Computed values

With harmonic transition-state theory on RPBE//rev-vdW-DF2, we obtain for the reaction CH3* → CH2* + H* on Al/Ni-terminated NiAl(110) precovered with 5.3 CH3 per nm² (in-plane cell area 0.94 nm²) a log10 k_fwd (s⁻¹) at 200 °C of 3.1, a log10 k_fwd (s⁻¹) at 300 °C of 4.9, a log10 k_fwd (s⁻¹) at 400 °C of 6.1 and a log10 kb (s⁻¹ per site, unit coverages) at 300 °C of 7.1. Calculations on a C atom (in a molecule with no bond to the surface; bonded to 3 H and C; 1.4 Å below the adsorbate-free surface's top heavy atom) of intact adsorbed acetylacetone (enol) on α-cristobalite SiO2(101) with 2.4 OSiMe3 and 2.4 OH per nm² (coverage 0.61 per nm²) with r2SCAN ΔSCF on r2SCAN+rVV10 geometries (remark: not checked against measurements; one of several forms of this termination; at best metastable, as a reacted form is lower) yield a C 1s CLS (zero at C attached to 3 H and C in gas-phase acacH, with a heavy-atom bond length of 1.50 Å) of -1.16 eV, an initial-state part of the C 1s shift (relative to C bonded to 3 H and C in gaseous Hacac, 1.50 Å from its heavy neighbour) of -0.14 eV and a final-state (screening) part of the C 1s shift (relative to C bonded to 3 H and C in gaseous Hacac, 1.50 Å from its heavy neighbour) of -1.02 eV. With r2SCAN+rVV10, we obtain for a surface Hf atom (bonded to 7 O; 2.2 Å below the surface's top heavy atom; one of 2 alike) of bare amorphous HfO2 (remark: one small patch, and a learned potential made the glass) a shortest Hf–O bond length of 1.97 Å and a longest Hf-O bond distance of 2.46 Å. Calculations on a C atom (in CO; bonded to O, and to 3 Ru of the surface) of reacted RuCpEt(CO)2 (split into C8H10ORu (on Ru) and CO (on Ru)) on bare Ru(0001) surface (adsorbed at an areal density of 0.99/nm²) with r2SCAN+rVV10 (remark: other products may be lower) yield a C–O bond length of 1.20 Å, a shortest C(adsorbate)–Ru(surface) bond length of 2.05 Å, a maximum bond length r_max(C–Ru_surf) of 2.15 Å and a vertical offset Δz from the highest non-H atom of the pre-adsorption surface of 1.4 Å.